Simulation summary

compound & symmetry & system & functional & calculated E_gap [eV] \\
\hline
Ir1 O8 Ru2 W1 & No. 44 & under 10 GPa & PBEsol & 0.00 \\